- amorphous In-Ga-Zn-O (In:Ga:Zn = 4:2:3), O atom (bonded to 1 In and 2 Ga; 3.77 Å from the defect) at an O vacancy holding two H (charge +2; as one H on metal and a hydroxyl; the missing O was bonded to 3 In; nearest metals In at 2.0 Å, In at 2.2 Å, In at 2.2 Å, Ga at 3.0 Å and Zn at 3.1 Å): r2SCAN meta-GGA (remark: such values missed their lab check; a learned potential made the glass) quadrupole coupling C_Q of ¹⁷O 4.56 MHz, field-gradient asymmetry η 0.43
- melt-quenched amorphous InGaZnO4 (quench rate 270 K/ps), O atom (bonded to 2 In, 1 Ga and 1 Zn; 2.82 Å from the defect) at interstitial H (charge -1; as H on metal; nearest metals Zn at 1.6 Å, In at 2.1 Å, Ga at 2.3 Å, Ga at 2.9 Å and Ga at 3.0 Å): LAK on r²SCAN geometries (remark: such values missed their lab check; a learned potential made the glass; usually not the lowest form at this charge) quadrupole coupling C_Q of ¹⁷O 2.32 MHz
- amorphous In-Ga-Zn-O (In:Ga:Zn = 3:1:1), O atom (bonded to 4 In; 2.93 Å from the defect) at interstitial H (charge -1; as a hydroxyl; nearest metals In at 2.7 Å, In at 2.8 Å, In at 2.9 Å, In at 3.0 Å and Zn at 3.1 Å): LAK on r²SCAN geometries (remark: such values missed their lab check; a learned potential made the glass; metals trap two of the electrons, and in HSE06 such forms are almost never as stable as charge +1; includes a lasting rearrangement of the glass) quadrupole coupling C_Q of ¹⁷O 2.41 MHz
- amorphous In-Ga-Zn oxide (In:Ga:Zn = 2:1:3), O atom (bonded to 4 Zn at 1.94 to 1.97 Å), defect-free, quenched sample 1: HSE06 on r²SCAN geometries (remark: such values missed their lab check; a learned potential made the glass) quadrupole coupling C_Q of ¹⁷O -1.71 MHz
- amorphous In-Ga-Zn oxide (In:Ga:Zn = 3:1:2), O atom (bonded to 3 In at 2.05 to 2.08 Å), defect-free, quenched sample 2: r2SCAN meta-GGA (remark: such values missed their lab check; a learned potential made the glass) quadrupole coupling C_Q of ¹⁷O 4.41 MHz, field-gradient asymmetry η 0.38
- amorphous In-Ga-Zn-O (In:Ga:Zn = 5:1:6), O atom (bonded to 2 In, 1 Ga and 1 Zn; 2.70 Å from the defect) at an O vacancy holding two H (charge 0; as two H on metals; the missing O was bonded to 3 In; nearest metals In at 2.0 Å, In at 2.4 Å, In at 2.5 Å, In at 2.6 Å and In at 3.1 Å): LAK on r²SCAN geometries (remark: such values missed their lab check; a learned potential made the glass; includes a lasting rearrangement of the glass) quadrupole coupling C_Q of ¹⁷O -2.61 MHz
- amorphous ternary oxide containing indium and zinc in a mole ratio of 2 to 1, O atom (bonded to 3 In and 1 Zn; 3.44 Å from the defect) at interstitial H (charge -1; as a hydroxyl; nearest metals Zn at 2.6 Å, In at 2.7 Å, In at 2.8 Å, Zn at 2.9 Å and In at 3.1 Å): LAK on r²SCAN geometries (remark: such values missed their lab check; a learned potential made the glass; it may ionize in a larger cell; metals trap two of the electrons, and in HSE06 such forms are almost never as stable as charge +1) quadrupole coupling C_Q of ¹⁷O 1.28 MHz
- amorphous ternary oxide containing indium and gallium in a mole ratio of 2 to 1, O atom (bonded to 3 In and 1 Ga; 2.44 Å from the defect) at interstitial H (charge +1; as a hydroxyl; nearest metals In at 2.5 Å, In at 2.6 Å, Ga at 2.6 Å, In at 2.6 Å and In at 2.7 Å): HSE06 on r²SCAN geometries (remark: such values missed their lab check; a learned potential made the glass) quadrupole coupling C_Q of ¹⁷O 1.60 MHz